PBEsol gives PdCa4S6 [R-3c, no. 167] a density of 3.334 g/cm³, a mean distance to the nearest neighbour of 2.559 Å, a lattice constant a of 10.88 Å, a lattice constant c of 13.38 Å and a mean distance from the S site to its first shell of neighbours of 2.422 Å. rev-vdW-DF2 gives PdSBr [C2/m, no. 12] a calculated band gap of 0.55 eV. PBEsol predicts that D022 VAl3 [I4/mmm] has a volume of 14.4 Å³/atom. LDA predicts that In2Sb4N3P3 [P3m1, no. 156] (constrained to the Ga2Sb4N3P3 lattice) has a density of states within about 0.4 eV of the Fermi level of 0.371 states/eV per atom. r2SCAN+SOC predicts that CeMnFeGe2 [I-4m2] has a magnetic moment of 1.05 μB/atom. PET-OMat-S (machine-learned potential) gives Ni2Pt2CoRu3 [Pmmm, no. 47] a shear modulus (Hill average) of 109.6 GPa, a Young's modulus (Hill average) of 283.5 GPa, a Poisson's ratio (Hill average) of 0.294, a longitudinal speed of sound in a polycrystal of 5.237 km/s, a transverse speed of sound in a polycrystal of 2.830 km/s and an elastic Debye temperature of 398.0 K. SevenNet-0 (machine-learned potential) gives Mo3CrAl2C2 [P3m1] (remark: without LO-TO splitting) a highest zone-center phonon of 624 cm-1. LDA gives SnNbHfS6 [P-31c, no. 163] a density of states within about 0.4 eV of the Fermi level of 0.248 states/eV per atom. LDA predicts that BaRh2Sn [R-3m] has a density of states within about 0.2 eV of the Fermi level of 0.732 states/eV per atom and a mean Fermi velocity of 4.194 10⁵ m/s. r2SCAN-L gives Sn2HfSiO8 [Pmmm, no. 47] (remark: doubtful: it includes the strain energy of another functional's geometry) an energy relative to the Immm order of 61.88 meV/atom. HSE06 predicts that FeSrSb2O6 [R3, no. 146] (constrained to the CaFeSb2O6 lattice) has a magnetic moment of 0.40 μB/atom. r²SCAN gives InMn2Ta [P4/mmm, no. 123] a magnetic moment of 1.35 μB/atom. r²SCAN gives ZrAl4GeS10 [Amm2, no. 38] a longest distance from Ge to its first shell of neighbours of 2.557 Å. r²SCAN gives Co2Au9Mn [P4/mmm, no. 123] a magnetic moment of 0.70 μB/atom. LDA gives Al4Ti [I4/m, no. 87] a density of states within about 0.2 eV of the Fermi level of 0.633 states/eV per atom. r2SCAN+rVV10 predicts that ordered W0.5Mo0.5Te2 [Cmm2, no. 35] has a formation energy of -0.18 eV/atom. PET-OMat-S+D3(BJ) (machine-learned potential) predicts that CdBe4Te5 [I-4m2, no. 119] has a bulk modulus of 56 GPa. PBEsol gives La2CaGeO6 [R-3, no. 148] a formation energy of -2.98 eV/atom. LDA predicts that Li2SrO2 [P-3m1] has a volume of 11.5 Å³/atom. r2SCAN+SOC gives C24H56BiI9N4 [P-1] (remark: doubtful: the cell may not be fully relaxed) an electron effective mass of 3.58 m_e. r²SCAN predicts that Cu2PbTe3 [Imm2] (on the lattice of Cu2SnTe3) has a density of states within about 0.2 eV of the Fermi level of 0.468 states/eV per atom. r²SCAN gives ordered AlAs0.8Sb0.2 [I-4, no. 82] a volume of 24.1 Å³/atom. MACE-MPA-0 (machine-learned potential) gives NiOsF6 [R-3, no. 148] a bulk modulus of 32 GPa. r2SCAN+rVV10 gives Sn2ZrS3Te3 [P3m1] (+1.6% uniaxial strain along [11-20]) a density of states within about 0.2 eV of the Fermi level of 0.194 states/eV per atom, an energy relative to the unstrained cell of 1.624 meV/atom and a uniaxial stress, positive in tension of 1.171 GPa.